First-principles data

When W5Si3 (space group I4/mcm) (W5Si3-type structure, in shear on (110) along [1-11], other stresses relaxed) is calculated with r2SCAN, the bond distance r_W–Si (bond with the largest elongation, shear strain 17.5%) is 2.901 Å, the bond distance r_W–Si (bond with the largest elongation, shear strain 21%) is 2.995 Å, the bond distance r_W–Si (bond with the largest elongation, shear strain 22.8%) is 3.065 Å and the bond distance r_W–Si (bond with the largest elongation, shear strain 24.5%) is 3.153 Å.